First-principles data

MgGaAlSe<sub>2</sub>TeS in P1, no. 1, P1 configuration, 67% heteroatomic pairs by B1WC (remark: doubtful: it includes the strain energy of another functional's geometry) -> energy measured from that of the P1 ordering with an unlike-pair fraction of 100% 1.852 meV/atom